DFT results

SiMe3(NMe2) adsorbed on bare GaSb(110), coverage 0.63 per nm², intact; RPBE-D3//r2SCAN+rVV10 (remark: the same calculation in r2SCAN+rVV10 missed its lab check); energy of adsorption, negative when adsorption is favorable -0.66 eV
one Re atom on a free-standing octahedral (1T) HfSe2 monolayer missing one Se atom from its upper face, adsorption from the upper side, relaxed; r2SCAN+rVV10 (remark: this method missed its lab check); Δz from the sheet mid-plane (positive upward) 1.65 angstrom
interstitial molecular N2 in amorphous In-Ga-Zn-O with In:Ga:Zn of 1:3:2, void-adjacent site average; HSE06 + transition-state theory with r2SCAN prefactors (remark: a learned potential made the glass; not checked against measurements; a lower hop is often missed; one hop doesn't show how mobile it is); log10 of the hop frequency (s⁻¹) of N2 over its lowest migration barrier at 100 °C, q = 0 -13.8; log10 of the hop frequency (s⁻¹) of N2 over its lowest migration barrier at 250 °C, q = 0 -6.2; log10 of the hop frequency (s⁻¹) of N2 over its lowest migration barrier at 400 °C, q = 0 -2.0
a-HfO2 terminated by OH at an areal density of 6.7 nm⁻², band of the Hf-O stretch of OH bonded to two Hf (one mode per cell) at the reacting site after the step O-H* + HfCl4 → O-HfCl3* + HCl, computational cell 1.2 nm² in area; DFT-PBEsol (remark: not checked against measurements; one small patch, and a learned potential made the glass; the product may have lower forms; less sure, as it couples to atoms that were held); infrared intensity I⊥ (per cell, field perpendicular to the surface plane) 4.7 km/mol
alpha-quartz silicon(IV) oxide [P3221], tin-for-silicon substitution adjacent to copper at an interstitial site, charge +2, spin 1/2, about C1 symmetry, nucleus: O with 2 Si at 1.65 to 1.67 Å and 1 Cu at 2.22 Å, 2.22 Å from the atom with the most spin; PBEsol on HSE06 geometries (remark: the sign means little, as η is near 1); ¹⁷O quadrupole coupling constant -4.21 MHz
wurtzite GaN [P63mc], Pt on Ga's site, charge +2, spin 1/2, about Cs symmetry, nucleus: Ga with 4 N at 1.93 to 2.02 Å, 3.27 Å from the atom with the most spin, mean of 2 alike; DD-PBE0 on HSE06 geometries; CQ(⁶⁹Ga) 24.3 MHz; Voronoi atomic spin population ρ 0.004 electrons
a-In–Ga–Zn–O with cation ratio In:Ga:Zn = 1:1:4, In atom (bonded to 5 O; 2.71 Å from the defect) at interstitial H (charge +1; as a hydroxyl; nearest metals Zn at 2.4 Å, Zn at 2.4 Å, Zn at 2.5 Å, Zn at 2.7 Å and In at 2.7 Å); DFT-r2SCAN (remark: not checked against measurements; a learned potential made the glass; without the cell's charged background, about 0.2 eV higher per unit of positive charge; with the core hole its sign may differ); In 1s binding energy shift in the initial-state approximation, relative to the In mean in the pristine film 0.03 eV; defect-induced initial-state shift in the In 1s binding energy of the same atom 0.05 eV
zincite (zinc monoxide), lithium-for-zinc substitution adjacent to an oxygen vacancy, charge 0, spin 1/2, about Cs symmetry, nucleus: O with 4 Zn at 1.94 to 2.00 Å, 3.22 Å from the atom with the most spin, mean of 2 alike; DD-PBE0 on HSE06 geometries (remark: this charge is never the stable one); isotropic ¹⁷O hyperfine constant A_iso -24.7 MHz; ¹⁷O anisotropic HFCC A_aniso (A∥ = A_iso + 2A_aniso) -5.07 MHz; ¹⁷O quadrupole coupling constant -0.79 MHz; Voronoi atomic spin population ρ 0.033 electrons